Simulation summary

Within DFT (r2SCAN), Al3PSb2 (space group I-4m2) (biaxially strained by -3% in the (001) plane) is found to have a strain normal to the (001) plane of 2.825 %.